| Formula | Space group | Theory | E_form [eV per atom] |
|---|---|---|---|
| La2ScTe | R-3m, No. 166 | SevenNet-l3i5 (machine-learned potential) | -0.57 |